First-principles data

1. F-terminated amorphous HfO₂ (6.7 F nm⁻²), surface Hf atom (bonded to 5 O and F, and to F of the adsorbate; 3.3 Å below the adsorbate-free surface's top heavy atom) beside intact adsorbed SiF4, areal coverage of 0.84 per square nanometer: HSE06 ΔSCF on r²SCAN+rVV10 geometries (remark: its lab check passed, but had no case like this; one small patch, and a learned potential made the glass; the surface is metastable, as it has a lower form; a bond of the surface opens; less sure for a transition metal in a compound) ΔEB(Hf 4f7/2) relative to the substrate line 0.65 eV